With N12-SX, we obtain for Ga1 In4 P4 Sb1 (space group Imm2) a computed Eg of 0.95 eV. With r²SCAN, we obtain for Ga2AlAs3 (space group P63mc) a volume of 22.8 Å^3/atom. With TM, we obtain for intermetallic WMoIrRu (space group Pmmm) a DOS near EF (about ±0.2 eV) of 0.769 states/eV per atom and a mean Fermi speed of 6.026 10⁵ m/s. With GGA-PBEsol, we obtain for the hafnium titanium carbide HfTiC (space group Fmmm) a formation energy per atom of -0.30 eV atom⁻¹.